First-principles data

We ran DD-RSH-CAM on a Co-on-Dy substitution in C-type dysprosium oxide (Wyckoff 8a site, 6-fold coordinated by O, mean neighbour distance 2.28 Å) (remark: less sure for a partly filled d or f shell; a charge may not be stable; the host's gap may be too wide; this method missed its lab check) and found that its transition level above valence band (+2/+1) is 1.41 eV, its transition level below conduction band (+2/+1) is 5.32 eV, its transition level above valence band (+1/0) is 1.60 eV and its transition level below conduction band (+1/0) is 5.13 eV. When the complex formed by substitutional Mg and substitutional O in diamond (carbon) (charge 0, spin 1, about Cs symmetry, nucleus: C with 3 C at 1.48 to 1.51 Å and 1 Mg at 1.83 Å, 3.23 Å from the atom with the most spin, mean of 2 alike) is calculated with HSE06 hybrid DFT (remark: the ground state is unsure), the isotropic ¹³C hyperfine coupling a is 11.0 MHz, the axial ¹³C hyperfine coupling b (A∥ = a + 2b) is 7.37 MHz, the net spin on the atom (in its Voronoi cell) is 0.115 electrons, the net s spin on the atom (in its PAW sphere) is 0.005 electrons and the net p spin on the atom (in its PAW sphere) is 0.077 electrons. When SiCl4 adsorbed on Ni(111) is calculated with r²SCAN+rVV10//rev-vdW-DF2 (remark: the same calculation in rev-vdW-DF2 missed its lab check), the adsorption energy (negative if bound) is -0.57 eV and the formation energy (against HCl(g), SiH4(g) and H2(g)) is -3.89 eV. When an ordered monolayer of the amine C4H11N (R-NH2 → RNH2*, R = butyl) on bare rutile GeO2(110) (2.8 molecules/nm², 1 per cell) is calculated with r²SCAN+rVV10 on rev-vdW-DF2 geometries (remark: not checked against measurements; sensitive to the slab's thickness), the reaction energy per molecule (from the uncoated surface and the gas, negative if favourable) is -2.33 eV. We ran PBEsol on rescaled r²SCAN geometries on a free-standing 0.76 nm thick (10-10) film of Ni2Al3 (P-3m1) (7 atomic layers, both faces Al-terminated) (remark: this method missed its lab check on elements' work functions) and found that its work function is 4.04 eV. When the CH2CNCCH adsorbate on the Co/Si-terminated CoSi2(110) facet is calculated with optB88-vdW//rev-vdW-DF2 (remark: the same calculation in rev-vdW-DF2 missed its lab check), the adsorption energy (negative if bound) is -3.96 eV and the formation energy (against CH4(g), NH3(g) and H2(g)) is 5.28 eV. When the complex formed by an Al-on-Hf substitution and interstitial H in ferroelectric orthorhombic hafnium oxide (charge +1, spin 1/2, about C1 symmetry, nucleus: Hf with 7 O at 2.05 to 2.26 Å, 2.13 Å from the atom with the most spin) is calculated with DD-PBE0 on HSE06 geometries (remark: a lower, rearranged state exists; the electron may be partly the host's own; the isotropic part lacks core polarization), the isotropic ¹⁷⁷Hf hyperfine coupling a is -13.0 MHz and the axial ¹⁷⁷Hf hyperfine coupling b (A∥ = a + 2b) is -0.35 MHz. We ran HSE06 on r²SCAN+rVV10 geometries on a free-standing (110) film of 8 cation layers cut from monoclinic (P21/c) Hf0.5Zr0.5O2 (Hf and Zr in alternate planes, with 1 × (3 O replaced by 2 N) on each face per 38 Å² cell) (remark: not checked against measurements; the k-mesh can miss a band edge) and found that its electron affinity (from the bulk band edge, face with the higher vacuum level) is 1.35 eV and its electron affinity (from the bulk band edge, face with the lower vacuum level) is 1.02 eV. We ran rev-vdW-DF2 on the surface reaction RuO(OH)(ads) + H(ads) → RuO(ads) + H2O(ads) on Al/Ru-terminated RuAl(110) (remark: this method missed its lab check; the saddle is only one stage's, and another may be higher; DFT didn't follow the whole path) and found that its activation barrier from the separately adsorbed reactants is 1.78 eV. We ran optB88-vdW on rev-vdW-DF2 geometries on an ordered monolayer of the phosphonic acid C12H27O3P (R-PO(OH)2 → RPO3H* + ½ H2, R = dodecyl) on pristine (111) facet of Pt (remark: not checked against measurements; a small difference, which magnifies errors) and found that its reaction energy per added molecule (on going from 3.75 to 4.28 per nm², negative if favourable) is -1.6 eV. We ran r²SCAN+rVV10 on layered hexagonal Zn0.67Mg0.33O doped with 4.17 cat% Ca, held flat (fully relaxed Zn30Mg16Ca2O48 supercell, one special quasi-random structure) and found that its effective coordination number of O is 4.7 and its mean bond length of O is 2.043 Å. When La on Zr's site next to interstitial H in ZrSiO4 (I41/amd) (in its lowest form at each charge) is calculated with HSE06 hybrid DFT (remark: not checked against measurements), the transition level above valence band (+2/0) is 0.19 eV, the pressure coefficient of the transition level's height above the valence band (+2/0) is -3 meV/GPa and the pressure coefficient of the transition level's depth below the conduction band (+2/0) is 30 meV/GPa. We ran rev-vdW-DF2 on SiH4 adsorbed on Ni/Si-terminated NiSi(111) precovered with 1.9 (EtCp) per nm² (1.54 nm² cell) (remark: an adsorbed state may be short-lived) and found that its net Bader charge on the adsorbate is -0.02 e, its work function change on adsorption is 0.04 eV and its highest harmonic wavenumber of the adsorbate is 2178 cm-1. When the aqueous cleavage of the Zn-Te bond of Zn(OH)(H2O)2-TeH (a cluster model of ZnTe) by OH⁻ (3 further explicit waters, etchant at 1 mol/L, hydrolysis) is calculated with r²SCAN-D4/SMD//B3LYP-D4 (remark: this method missed its lab check; includes the metal's uptake of water; the metal may hold too few waters), the Gibbs energy of the reactant complex relative to the separated reactants (25 °C) is -36.6 kJ/mol, the Gibbs energy of the transition state relative to the separated reactants (Zn-O forms and Zn-Te breaks, 25 °C) is 6.6 kJ/mol and the Gibbs energy of the product complex relative to the separated reactants (25 °C) is -2.2 kJ/mol. When an O atom (bonded to 1 In, 1 Ga and 2 Zn; 2.72 Å from the defect) at an O vacancy holding one H (charge -1; as H on metal; the missing O was bonded to 3 In and 1 Ga; nearest metals In at 2.0 Å, Ga at 2.1 Å, In at 2.2 Å, In at 2.2 Å and Zn at 3.3 Å) in amorphous In-Ga-Zn-O (In:Ga:Zn = 3:1:2) is calculated with HSE06 on r²SCAN geometries (remark: such values missed their lab check; a learned potential made the glass; it may ionize in a larger cell; metals trap two of the electrons, and in HSE06 such forms are almost never as stable as charge +1; the sign means little, as η is near 1), the quadrupole coupling C_Q of ¹⁷O is -2.45 MHz. When vacancy-mediated migration of Cd in TiSi2 (titanium disilicide) (Cmcm, #63) (replacing silicon, paired with a silicon vacancy, with a < c < b) is calculated with RPBE on r²SCAN geometries (remark: not checked against measurements), the solute-vacancy binding energy (positive if they attract) is -0.04 eV.